compound & symmetry & system & theory & remark & result \\
\hline
a-Al2O3-coated a-InGaZnO4 & - & Ga atom (bonded to 4 O at 1.87 to 1.92 Å; 3.3 Å from the defect's centre; 0.5 Å into the amorphous InGaZnO4 from the interface) at a Ga vacancy with added 2 H (charge +1; 2.0 Å into the amorphous InGaZnO4 from the interface) in a stack & HSE06 ΔSCF & atoms' shifts narrowly missed their lab check; one small model of the interface; includes a wider rearrangement of the stack & change in the same atom's Ga 2p binding energy on introducing the defect -0.10 eV \\
gallium zinc oxide (amorphous, 2 Ga per 1 Zn) & - & Ga atom (neighbours O at 1.87, 1.92, 1.93, 1.95 and 1.95 Å; nearest metal Ga at 2.89 Å), pristine structure from quench run 5 & LAK ΔSCF on r2SCAN geometries & not checked against measurements; a learned potential made the glass & Ga 2p binding energy relative to the average for gallium in the defect-free film -0.25 eV \\
gallium zinc oxide (amorphous, 1 Ga per 1 Zn) & - & nearest metal to an H on metal at an O vacancy holding one H (charge -1; with two electrons trapped on metals) & r2SCAN ΔSCF & not checked against measurements; a learned potential made the glass; without the cell's charged background, about 0.2 eV higher per unit of positive charge; some sites may ionize in a larger cell; some sites include a lasting rearrangement of the glass & Ga 2p BE shift vs. the defect-free film's Ga mean (average of 11 Ga sites) -0.09 eV; Ga 2p BE shift vs. the defect-free film's Ga mean (lowest of 11 Ga sites) -0.59 eV; Ga 2p binding energy minus its mean over Ga atoms in the defect-free film, highest of 11 sites where the atom in question is Ga 0.54 eV \\
SiO2 on polar-face Al0.25Ga0.75N & - & Ga atom (bonded to 1 H at 1.88 Å and 4 N at 1.97 to 2.02 Å; bonded to the added H; 3.9 Å into the Al0.25Ga0.75N from the interface at the N face (000-1) of Al0.25Ga0.75N) at interstitial H (charge -1; 4.5 Å into the Al0.25Ga0.75N from the interface at the N face (000-1) of Al0.25Ga0.75N) in a stack & r2SCAN ΔSCF on HSE06 geometries & atoms' shifts narrowly missed their lab check; one small model of the interface & Ga 2p core-level shift (CLS) from the mean binding energy inside the Al0.25Ga0.75N in the absence of the defect -0.60 eV \\
Al2O3 on cation-terminated In0.5Ga0.5As(001) & - & Ga atom (bonded to 2 O at 1.84 to 1.85 Å and 2 As at 2.42 to 2.46 Å; 1.9 Å from the defect's centre; 0.9 Å into the In0.5Ga0.5As from the interface) at an O vacancy (charge +2; at the interface) in a stack & r2SCAN ΔSCF on HSE06 geometries & atoms' shifts narrowly missed their lab check; one small model of the interface; the alloy is an ordered stand-in & Ga 2p core-level shift (CLS) from the mean binding energy inside the In0.5Ga0.5As in the absence of the defect 0.02 eV \\
amorphous Ga-Zn oxide (Ga:Zn = 5:1) & - & Ga atom (with a share of the trapped electrons; neighbours O at 1.85, 1.90 and 1.95 Å; nearest metal Ga at 2.39 Å; 1.49 Å from the defect) at an O vacancy (charge 0; the missing O was bonded to 3 Ga; nearest metals Ga at 1.5 Å, Ga at 1.6 Å, Ga at 2.8 Å, Ga at 3.1 Å and Ga at 3.7 Å) & LAK ΔSCF on r2SCAN geometries & not checked against measurements; a learned potential made the glass & Ga 2p binding energy relative to the average for gallium in the defect-free film -0.25 eV \\
SiO2-covered GaN(1-100) & - & Ga atom (bonded to 3 N at 1.96 to 1.97 Å and 1 Ga at 2.85 Å; 1.9 Å from the defect's centre; 3.7 Å into the GaN from the interface) at an N vacancy (charge 0; spin moment 1 μB; 4.4 Å into the GaN from the interface) in a stack & HSE06 ΔSCF & atoms' shifts narrowly missed their lab check; one small model of the interface; the mean of any spin-split line & change in the same atom's Ga 2p binding energy on introducing the defect -0.23 eV \\
indium gallium oxide (amorphous, 1 In per 5 Ga) & - & Ga atom (neighbours O at 1.78, 1.91 and 1.92 Å; H at 1.59 Å; nearest metal Ga at 2.97 Å; 1.59 Å from the defect) at an O vacancy holding one H (charge +1; as H on metal; the missing O was bonded to 4 Ga; nearest metals Ga at 1.9 Å, Ga at 2.2 Å, Ga at 2.3 Å, Ga at 2.5 Å and Ga at 3.3 Å) & HSE06 ΔSCF on r2SCAN geometries & not checked against measurements; a learned potential made the glass; without the cell's charged background, about 0.2 eV higher per unit of positive charge & Ga 2p binding energy relative to the average for gallium in the defect-free film -0.13 eV \\
monoclinic ZrO2 & P21/c & Al on Zr's site next to Ga on Zr's site, charge 0, atom: Ga with 5 O at 1.87 to 2.31 Å, part of the defect & PBEsol ΔSCF on r2SCAN geometries & such values missed their lab check, which had only other elements & Ga 2p core-level binding energy shift relative to substitutional Ga on the Zr site in charge state -1 0.38 eV \\
Al2O3-covered Al0.25Ga0.75N(0001) & - & Ga atom (bonded to 3 N at 1.95 to 1.97 Å; 1.9 Å from the defect's centre; 3.5 Å into the Al0.25Ga0.75N from the interface at the Ga face (0001) of Al0.25Ga0.75N) at an N vacancy (charge +1; 4.0 Å into the Al0.25Ga0.75N from the interface at the Ga face (0001) of Al0.25Ga0.75N) in a stack & HSE06 ΔSCF & atoms' shifts narrowly missed their lab check; one small model of the interface; the glass has partly ordered & Ga 2p core-level shift (CLS) from the mean binding energy inside the Al0.25Ga0.75N in the absence of the defect 0.57 eV \\
indium gallium oxide (amorphous, 1 In per 1 Ga) & - & Ga atom (neighbours O at 1.82, 1.89 and 1.93 Å; H at 1.56 Å; nearest metal Ga at 2.88 Å; 1.56 Å from the defect) at an O vacancy with one H 3.0 Å away (charge +1; as H on metal; the missing O was bonded to 2 In and 2 Ga; the metals nearest to the vacant site are In at 2.2 Å, Ga at 2.4 Å, Ga at 2.4 Å, In at 2.8 Å and Ga at 3.4 Å) & r2SCAN ΔSCF & not checked against measurements; a learned potential made the glass; without the cell's charged background, about 0.2 eV higher per unit of positive charge & Ga 2p binding energy relative to the average for gallium in the defect-free film -0.14 eV \\
amorphous In-Ga-Zn oxide (In:Ga:Zn = 3:2:1) & - & Ga atom (neighbours O at 1.84, 1.87, 1.87 and 1.89 Å; nearest metal Ga at 3.15 Å; 1.72 Å from the defect) at an O vacancy (charge +2; the missing O was bonded to 1 In and 2 Ga; nearest metals Ga at 1.7 Å, In at 2.4 Å, Ga at 2.9 Å, Ga at 3.0 Å and In at 3.4 Å) & r2SCAN ΔSCF & not checked against measurements; a learned potential made the glass; includes a lasting rearrangement of the glass; without the cell's charged background, about 0.2 eV higher per unit of positive charge & Ga 2p binding energy relative to the average for gallium in the defect-free film 0.24 eV \\
gallium zinc oxide (amorphous, 1 Ga per 2 Zn) & - & Ga atom (with a share of the trapped electrons; neighbours O at 1.89, 1.91 and 1.99 Å; nearest metal Zn at 2.37 Å; 4.7 Å from the defect) at interstitial H (charge -1; as a hydroxyl; nearest metals Zn at 2.4 Å, Zn at 2.5 Å, Zn at 2.6 Å, Zn at 2.6 Å and Ga at 3.2 Å) & LAK ΔSCF on r2SCAN geometries & not checked against measurements; a learned potential made the glass; metals trap two of the electrons, and in HSE06 such forms are almost never as stable as charge +1; includes a lasting rearrangement of the glass; without the cell's charged background, about 0.2 eV higher per unit of positive charge & Ga 2p binding energy relative to the average for gallium in the defect-free film -0.84 eV \\
beta-gallium oxide & - & S-Cl pair (S_{O}–Cl_{O}), charge +1, on the O site with 3 Ga at 1.84 to 1.94 Å, atom: Ga with 4 O at 1.90 to 2.07 Å, 1 S at 2.29 Å and 1 Cl at 2.47 Å, 2.3 Å from the defect & PBEsol ΔSCF on r2SCAN geometries & such values missed their lab check, which had only other elements & Ga 2p core-level shift relative to the same site in the perfect crystal 0.66 eV; Ga 2p BE shift referenced to the mean over Ga sites in the pristine host 0.60 eV \\
pseudomorphic Al0.25Ga0.75N on GaN(0001) & - & Ga atom (bonded to 4 N at 1.88 to 2.34 Å; 2.0 Å from the defect's centre; 0.9 Å into the GaN from the interface at the N face (000-1) of GaN) at interstitial H (charge +1; 2.8 Å into the GaN from the interface at the N face (000-1) of GaN) in a stack & r2SCAN ΔSCF on HSE06 geometries & atoms' shifts narrowly missed their lab check; one small model of the interface; the alloy is an ordered stand-in & change in the same atom's Ga 2p binding energy on introducing the defect 1.08 eV \\
amorphous In-Ga-Zn-O (In:Ga:Zn = 1:2:1) & - & Ga atom (with a share of the trapped electrons; neighbours O at 1.84, 1.85 and 2.04 Å; nearest metal In at 2.71 Å; 2.52 Å from the defect) at interstitial H (charge -1; as a hydroxyl; nearest metals Ga at 2.4 Å, Ga at 2.5 Å, In at 3.1 Å, Ga at 3.3 Å and Ga at 3.3 Å) & HSE06 ΔSCF on r2SCAN geometries & not checked against measurements; a learned potential made the glass; metals trap two of the electrons, and in HSE06 such forms are almost never as stable as charge +1; includes a lasting rearrangement of the glass; without the cell's charged background, about 0.2 eV higher per unit of positive charge & Ga 2p binding energy relative to the average for gallium in the defect-free film -0.51 eV \\